Computed values

[HISS+SOC] Al3Ga5P4As4 (space group P-1) (remark: doubtful: it includes the strain energy of another functional's geometry): energy of mixing ΔE_mix (reference states: Al₂PAs and Ga₂PAs, both in space group C2/m) = 15.32 meV/atom